{"formula": "gaseous Cd(C6H16N2)(hfac)2 (C6H16N2 has SMILES CCN(CC)CCN)", "case": "from the crystal with space group Pbca, 8 formula units per primitive cell, an ordered model of a disordered crystal", "xc": "rev-vdW-DF2", "dipole moment [D]": 9.25, "mean Cd-O bond length [Å]": 2.296, "mean Cd-N bond length [Å]": 2.388}
{"formula": "gas-phase dissociative ionization e⁻ + FeCpMe(CO)2 → FeCpMe(CO) + CO⁺ + 2 e⁻", "xc": "B2GP-PLYP-D3(BJ)//ωB97X-D3(BJ)", "remark": "not checked against measurements", "thermochemical threshold energy at 0 K [eV]": 16.17}